Crystal	Space group	System	Theory	Remark	Result
Sc4AsSe3	Cmmm	+2% biaxial strain in the (001) plane	PET-OMat-S (machine-learned potential)	without LO-TO splitting	top zone-centre optical mode 248 1/cm
ordered Hg0.5Zn0.5Se	Cm	P = 1 GPa	evGW@r2SCAN	-	calculated lowest direct bandgap 0.945 eV
ordered Hf0.5Ti0.5Se2	P2/m	-	HSEsol	-	calculated band gap 0.39 eV
ZrTiSe3Te	P3m1	-	r2SCAN+rVV10	without LO-TO splitting	top zone-centre optical mode 291 1/cm
Na2YBiSe4	P2/m	on the lattice of Na2AcBiSe4	DFT (r2SCAN)	-	calculated band gap 1.81 eV
Ta2WMo2	I4mm	-	DFT (PBEsol)	-	DOS within ~0.2 eV of E_F 0.504 states/eV per atom; Voigt–Reuss–Hill shear modulus 108.9 GPa; VRH-averaged elastic modulus E 286.9 GPa; stiffness matrix element C11 453.9 GPa; stiffness matrix element C12 160.5 GPa; stiffness matrix element C13 170.3 GPa
HfCuAl	P-6m2	-	SevenNet-l3i5 (machine-learned potential)	without LO-TO splitting	top zone-centre optical mode 311 1/cm
Cd4S3Te	Amm2	-	hybrid DFT (HSE06)	-	calculated lowest direct bandgap 1.135 eV
Ga4Al2N4SbP	Cm	under biaxial strain of -1.5% in the (100) plane	DFT (r2SCAN)	-	first-shell N bond distance (max.) 2.076 Å; strain perpendicular to the (100) plane 0.717 %
NaCuInGaTe4	I-4	-	r2SCAN+rVV10+SOC	-	E_f -0.47 eV per atom
Sc3Ga	I4/mmm	-	DFT (PBEsol)	without LO-TO splitting	top zone-centre optical mode 279 1/cm
Zr2VRh	P4/mmm	lattice fixed to that of Ta2VRh	DFT (r2SCAN)	-	DOS within ~0.2 eV of E_F 1.002 states/eV per atom; average Fermi velocity 3.596 10⁵ m/s